Calculated properties

With PBEsol+SOC, we obtain for Co2AgAl4 [R-3m, No. 166] a near-Fermi-level density of states (DOS, window half-width ≈ 0.2 eV) of 0.559 states/eV per atom, a largest local magnetic moment (spin contribution) of 0.594 μB and a maximum absolute local orbital moment of 0.020 μB.
Calculations on ordered Sb2Se0.25S1.25Te1.5 [Cm, No. 8] with r²SCAN+D3(BJ) yield an electron effective mass m* of 0.21 m_e.
With PBEsol, we obtain for the (110) surface of NaCNS [Pnma, No. 62] (t_film = 9.6 Å) an ionization energy of 5.23 eV.
Calculations on a neutral W-on-Mo antisite in Nb2WMo [P4/mmm] (32-atom cell, from the pure elements) with rev-vdW-DF2 (remark: doubtful: it includes the strain energy of another functional's geometry) yield an E_f of 0.24 eV.
Calculations on the (10-10) surface of ScZn2 [P63/mmc, No. 194] (t_film = 13.5 Å) with vdW-DF-C09 yield a work function Φ of 2.64 eV.
Calculations on a thin film exposing the (010) face of FeCo2B (t ≈ 10 Å, outermost Co atoms replaced with Ni) with HSE06 yield a net spin moment of 1.39 μ_B/atom.
With r2SCAN, we obtain for IrBiTe [P213] a unit-cell edge length a of 6.567 Å.
Calculations on the (100) surface of CaLa2Pt2 [P4/mbm, No. 127] (t_film = 11.9 Å) with MS-B86bl (remark: doubtful: it includes the strain energy of another functional's geometry) yield a specific surface energy of 0.85 J/m².